Computed values

WC run on tetragonal Ag5Li3 (P4/mmm, tetragonal), at 9 GPa finished: computed band gap = 0.00 eV
PET-OMat-S (machine-learned potential) run on Ga4NAsSb2 (P3m1) finished: volume = 23.7 Å³/atom
r2SCAN+D3(BJ) run on C6Br3I3 (C2/c) finished: mean electron effective mass = 0.52 m_e
PBEsol run on orthorhombic MnCoNi2 (Pmmm, orthorhombic) finished: lattice constant a = 2.462 Å, lattice constant b = 3.503 Å, lattice constant c = 4.940 Å, density = 9.012 g/cm³, mean distance to the nearest neighbour = 2.439 Å, shortest distance from Ni to its first shell of neighbours = 2.417 Å
AM05 run on monoclinic CuGeF4 (C2/c, monoclinic) finished: largest spin moment on one atom = 0.653 μB
LDA run on rhombohedral Y2TeS (R3m, rhombohedral) finished: lowest optical phonon at the zone centre (negative if imaginary) = 132.1 cm⁻¹
rev-vdW-DF2 run on 1T''-vanadium ditelluride (C2/m, monoclinic) finished: volume = 24.2 Å³/atom
r2SCAN run on tetragonal La2NiGa10 (I4/mmm, tetragonal) finished: volume = 18.9 Å³/atom